| formula | symmetry | case | functional | remark | result |
|---|---|---|---|---|---|
| monoclinic ordered SnS1.5Se0.5 | P21/m, monoclinic | - | LDA+SOC | doubtful: it includes the strain energy of another functional's geometry | energy difference ΔE with respect to the P2/m ordered configuration -1.328 meV atom⁻¹ |
| orthorhombic MnFePtNi | Pmmm, orthorhombic | - | LDA | - | net magnetic moment μ 1.1 μB per atom |
| tetragonal YScAl2O6 | I-42m, tetragonal | - | PBEsol | - | hole effective mass (harmonic mean over directions) 1.059 m_e |
| monoclinic ordered Ta0.5Nb0.5N | Pm, monoclinic | (001) in-plane biaxial strain of +2% | PBE | - | unit-cell edge length a 6.031 Å; lattice parameter b 2.949 Å; c 7.747 Å; density 11.13 g cm⁻³; average nearest-neighbor distance ⟨dNN⟩ 2.243 Å; shortest Ta–neighbor distance in the first coordination shell 2.225 Å |